[r2SCAN+rVV10] F₂HLi (space group R3̄m, no. 166): magnetization M = 0.00 μB/atom
[r2SCAN] InNaS₂ (space group Pmc2₁, no. 26): magnetization M = 0.00 μB/atom
[r2SCAN] Au₂BeSn (space group P4/mmm, no. 123): magnetization M = 0.00 μB/atom
[r2SCAN] ScNi4SnH (space group F-43m) (remark: the magnetic order is undecided): magnetization M = 0.05 μB/atom